chalcopyrite CuGaS2 (space group I-42d)
functional: GGA-PBEsol
lattice constant a: 5.284 Å
lattice constant c: 10.48 Å
density: 4.480 g/cm³
mean distance to the nearest neighbour: 2.276 Å
experiment: a = 5.36, c = 10.49 Å (chalcopyrite, 298 K), density 4.35 g/cm³ (gallite, calculated from X-ray cell)

tetragonal I1 Sb1 Sn2 (space group #123)
functional: PET-MAD-S 1.6 (machine-learned potential)
bulk modulus: 36 GPa

HfNi2Si2 (space group I4/mmm)
functional: GGA-PBE
volume: 13.6 Å³ per atom

trigonal Al2 As3 Ga1 (space group #156)
functional: GW (G₀W₀@PBE)
computed band gap: 1.80 eV